* one F atom filling a single Si vacancy 5.0 Å beneath the Ni/Si-terminated (010) facet of NiSi, indexed with b < a < c: BEEF-vdW on rescaled rev-vdW-DF2 geometries (remark: the same calculation in rev-vdW-DF2 missed its lab check on pure metals) E$_{sub}$ (F from HF(g) − ½H$_{2}$(g), Si to Si(s)) 2.63 eV
* amorphous phase of AlN, one H2 molecule, lowest-energy solute site in one amorphous cell, centred 2.36 Å from the nearest atom of the solute-free host, minimum solute–host separation r(H–N) = 2.20 Å: PBE0-D3(BJ) on r2SCAN+rVV10 geometries (remark: not checked against measurements; a learned potential made the glass; for the intact gas, which may also react with the glass) energy of solution from the gas phase (negative if energetically favourable) 0.44 eV
* gas-phase reaction Co(MeCp)(C2H4)2 → Co(C2H4)2 + MeCp: PBE0-D3(BJ) d$_{min}$(Co-C) to the leaving ligand in the reactant 2.052 Å, max. Co-C bond length, leaving ligand in reactant 2.089 Å, total Wiberg-Mayer bond order to the leaving ligand 1.15, Bader fragment charge of the leaving ligand before dissociation -0.26 e, electronic dissociation energy to unrelaxed fragments 404 kJ mol⁻¹
* non-crystalline InGaZnO$_{4}$ formed by cooling at 270 kelvin per picosecond, H atom (neighbours Zn at 1.61 Å (which has 3 O), Zn at 1.64 Å (2 O); nearest O at 2.93 and 3.04 Å) at an O vacancy holding two H (charge 0; as two H on metals; the missing O was bonded to 3 Zn; nearest metals Zn at 1.6 Å, Zn at 2.1 Å, Zn at 2.3 Å, Zn at 3.1 Å and In at 3.7 Å): LAK on r2SCAN geometries (remark: such values missed their lab check, which had only other elements; a learned potential made the glass) ²H quadrupole coupling C_Q (eQV_zz/h) 0.105 MHz, EFG asymmetry parameter η 0.10